{"formula": "ordered Ge2.5Si1.5C", "sg": "Imm2, orthorhombic", "case": "(010) facet, 7.3 Å thick film", "xc": "hybrid DFT (HSE06)", "remark": "doubtful", "work function Φ [eV]": 4.64}
{"formula": "Y4Ir2Pd", "sg": "R-3m", "case": "(10-11) surface, 4.1 Å film", "xc": "DFT (r2SCAN)", "work function Φ [eV]": 2.35}
{"formula": "Zn5Pd6Fe", "sg": "C2/m, monoclinic", "case": "(100) facet, 19.6 Å thick film", "xc": "optB88-vdW", "work function Φ [eV]": 4.60}
{"formula": "Pd2SrSb", "sg": "Pnma, orthorhombic", "case": "(100) facet, 11.6 Å thick film", "xc": "DFT (LDA)", "work function Φ [eV]": 4.48}
{"formula": "Ru2WSi", "case": "(110)-oriented slab, thickness ≈ 8 Å, indices referred to the ordered cell, Ni substituted for the outermost Ru", "xc": "HISS", "work function Φ [eV]": 4.52}
{"formula": "IrZrAs", "sg": "Imm2, orthorhombic", "case": "(100) facet, 8.3 Å thick film", "xc": "vdW-DF-cx", "work function Φ [eV]": 4.20}
{"formula": "ZrGe", "sg": "Cmcm", "case": "(010) surface, 15.1 Å film", "xc": "HSEsol+SOC", "work function Φ [eV]": 3.44}
{"formula": "ordered YAs0.5Sb0.5", "case": "(11-20)-oriented slab, thickness ≈ 8 Å, indices referred to the ordered cell, La substituted for the outermost Y", "xc": "DFT (r2SCAN)", "work function Φ [eV]": 3.03}
{"formula": "Cr8N", "sg": "P42/mnm, tetragonal", "case": "(100) facet, 8.2 Å thick film", "xc": "DFT (r2SCAN)", "work function Φ [eV]": 4.71}
{"formula": "Ni2PdSi4", "sg": "R-3m, rhombohedral", "case": "(10-11) facet, 12.6 Å thick film", "xc": "hybrid DFT (HSE06)", "work function Φ [eV]": 4.84}
{"formula": "Ca2Sn2AsP", "case": "(110) film, about 12 Å thick", "xc": "hybrid DFT (HSE06)", "work function Φ [eV]": 3.97}
{"formula": "SnIn2Au2Pd3", "sg": "R3m, rhombohedral", "case": "(11-20) facet, 4.4 Å thick film", "xc": "DFT-PBEsol", "work function Φ [eV]": 4.58}